Simulation summary

formula & symmetry & case & theory & remark & result \\
\hline
β-Si$_{3}$N$_{4}$ (0001) surface without adsorbates & - & C atom (bonded to H and 2 C) of intact adsorbed aniline, at a coverage of 0.67/nm² & PBEsol ΔSCF on r2SCAN+rVV10 geometries & not checked against measurements; the surface is metastable, as it has a lower form & core-level C 1s binding-energy shift (relative to C bonded to H and 2 C in gaseous aniline, 1.39 and 1.40 Å from its heavy neighbours) 0.67 eV \\
amorphous In-Zn oxide (In:Zn = 5:1) & - & In atom (bonded to 5 O; 2.92 Å from the defect) at interstitial H (charge +1; as a hydroxyl; nearest metals Zn at 2.6 Å, In at 2.7 Å, Zn at 2.8 Å, In at 2.9 Å and In at 3.2 Å) & LAK on r2SCAN geometries & such values missed their lab check, which had only other elements; a learned potential made the glass & QCC C_Q for In-115 -136 MHz \\
Ba-substituted perovskite SrTiO$_{3}$ (4 Ba on Sr sites per 8 formula units) & - & single quasi-random supercell, zero stress & LDA & not checked against measurements & E$_{form}$ from 0.5 perovskite-type SrTiO$_{3}$ and 0.5 perovskite-type BaTiO$_{3}$ 18.9 meV per formula unit \\
the second transition state in the aqueous cleavage of the Si-O bond of Si(CH2Cl)(OH)2-OSiH3 (a cluster model of a low-k film or a silane's monolayer) by HF & - & 3 further explicit waters, etchant at 1 mol/L, associative path; at this point: H transfer & ωB97M-V/SMD//B3LYP-D4 & - & Wiberg bond index of the Si–O bond to the leaving group 0.41; IAO partial charge of the central Si 1.83 e; IAO charge on the leaving O -0.90 e \\
bare RuAl (110) substrate & - & surface Al atom (bonded to 6 Ru and 2 Al, and to F of the adsorbate; 0.1 Å above the adsorbate-free surface's top heavy atom; one of 2 alike) beside reacted XeF2 (split into Xe (on Ru), F (on Al) and F (on Al and Ru)), at a coverage of 1.00/nm² & r2SCAN ΔSCF on r2SCAN+rVV10 geometries & its lab check passed, but had no case like this; its calibration, in a metal, may not carry over; other products may be lower & Al 2p3/2 BE (vs. E$_{F}$, one-point calibration to experiment) 72.27 eV \\
decomposition of adsorbed SiH$_{2}$I$_{2}$ to adsorbed SiHI$_{2}$ and adsorbed H on silicon-terminated tetragonal MoSi$_{2}$(112) with 16.9 extra silicon atoms preadsorbed per square nanometer & - & supercell area of 1.24 nm² & RPBE//rev-vdW-DF2 & the surface itself rearranges; the layer rearranges into a lower form than its reference; the layer has a lower arrangement that the search missed; counts from the reactant's rearranged layer; a lower path, on which other bonds change too, may exist & transition-state energy relative to the separately adsorbed products 1.59 eV \\
monoclinic HfO$_{2}$ & - & $\mathrm{H_{i}}$-$\mathrm{H_{i}}$, total spin moment of 1 μB in the +1 charge state and 0 μB in the 0 charge state, with a metastable structure in the +1 charge state & HSE06 & one charge is never the lowest (negative U) & generalised configuration coordinate offset ΔQ between the +1 and 0 charge states 4.13 amu^½ Å; maximum displacement of any atom between the q = +1 and q = 0 geometries 0.82 Å \\
reaction Zr(N(CH3)2)2* + H* → Zr(N(CH3)2)* + HN(CH3)2* on Si-terminated ZrSi2(021) (axes c < a < b) & - & - & r2SCAN+rVV10//rev-vdW-DF2 & this method puts whole depositions too far uphill & energy of reaction with all species adsorbed separately 0.49 eV \\
Fe & Im$\bar{3}$m & [111] tensile deformation with full transverse and shear relaxation & PBEsol & past the first instability in PBEsol & volume strain ε$_{V}$ in tension at ε = 25% 13.0 %; volume strain ε$_{V}$ in tension at ε = 27.5% 14.3 %; volume strain ε$_{V}$ in tension at ε = 30% 15.5 %; volume strain ε$_{V}$ in tension at ε = 32.5% 16.7 %; volume strain ε$_{V}$ in tension at ε = 35% 17.7 % \\
amorphous In-Ga-Zn oxide (In:Ga:Zn = 3:1:2) & - & O atom (bonded to 3 In and 1 Zn; 2.90 Å from the defect) at interstitial H (charge -1; as a hydroxyl; nearest metals Zn at 2.4 Å, Zn at 2.4 Å, Zn at 2.6 Å, In at 2.6 Å and In at 2.7 Å) & r2SCAN & such values missed their lab check; a learned potential made the glass; it may ionize in a larger cell; metals trap two of the electrons, and in HSE06 such forms are almost never as stable as charge +1 & ¹⁷O QCC (C_Q) -0.85 MHz; quadrupolar asymmetry parameter η$_{Q}$ 0.49 \\
low-density non-crystalline InGaZnO$_{4}$ (mass density 5.24 g/cm³) & - & O atom (neighbours In at 2.10 Å (which has 4 O), In at 2.11 Å (6 O), In at 2.15 Å (5 O); 3.28 Å from the defect) at an O vacancy (charge +1; the missing O was bonded to 1 In and 2 Zn; nearest metals Zn at 1.7 Å, In at 2.2 Å, Zn at 2.3 Å, Zn at 3.7 Å and In at 4.0 Å) & LAK on r2SCAN geometries & a learned potential made the glass; this form is never the stable one in HSE06 & s-channel spin population in the atom's projector augmented-wave sphere 0.008 electrons; p-projected spin density integrated over the atomic PAW sphere 0.087 electrons \\
aqueous-phase [HfF(H$_{2}$O)$_{7}$]3+ & - & triangular dodecahedral, 2S+1 = 1 & B3LYP-D4/C-PCM with no outer waters & - & bond distance R(Hf–F) 1.963 Å; min. Hf–water bond length 2.220 Å; maximum Hf–O(water) bond length 2.311 Å \\
incoming O atom adsorbed on Rh(111) with 6.0 O per nm² already on the surface & - & supercell area of 1.01 nm² & r2SCAN+rVV10//rev-vdW-DF2 & the same calculation in rev-vdW-DF2 missed its lab check on clean surfaces; the slab's lower magnetic state isn't used & formation energy referenced to gas-phase H$_{2}$O and H$_{2}$ 0.70 eV; adsorption energy difference from the bare surface (positive if weaker) 0.54 eV \\
clean (100) surface of TiN & - & reaction Mo(MeCp)(CO)2(NO) → O* + C8H7MoNO2* (Mo(MeCp)(CO)2(NO) = dicarbonyl(methylcyclopentadienyl)(nitrosyl)molybdenum) at a full inhibitor layer of acetylacetone (enol) (bound by Hacac → C5H7O2* + ½ H2; 3.4 per nm²), surface cell area 1.78 nm² & r2SCAN+rVV10 & - & N–O distance between the reacting atoms in the transition state 1.64 Å; N–Ti distance between the reacting atoms in the transition state 3.31 Å; O–Ti distance between the reacting atoms in the transition state 1.77 Å \\
otherwise hydrogen-terminated 4H-SiC(000$\bar{1}$) surface with steps one bilayer high & - & reaction B(CH3)3(g) → B(CH3)2* + CH3* (dissociative adsorption) at two neighbouring atoms of a step's edge (bare Si and bare Si), 2.62 nm² supercell & HSE06-D3(BJ)//r2SCAN+rVV10 & not checked against measurements; a structure isn't fully relaxed; its electronic state is in doubt & E$_{ads}$ of the unreacted molecule (negative = bound) -1.31 eV; energy change on going from the separated reactants to the product -2.70 eV \\
PtIn & C2/m & r2SCAN structure, axes b < c < a & PBEsol & - & ρλ (constant λ, from direction-averaged σ) 15.6 ×10⁻¹⁶ Ω m² \\